With HSE06, we obtain for Cd2TeSe (P-4m2) (remark: doubtful: it includes the strain energy of another functional's geometry) a mixing enthalpy with respect to F-43m CdTe and F-43m CdSe of 15.14 meV/atom. With PET-MAD-S 1.6+D3(BJ) (machine-learned potential), we obtain for Cd₄TeSe₃ (P-43m) a mixing enthalpy with respect to F-43m CdTe and F-43m CdSe of 10.94 meV/atom. Calculations on Cd₄Te₃Se (P-43m) with r2SCAN yield a mixing enthalpy with respect to F-43m CdTe and F-43m CdSe of 10.66 meV/atom.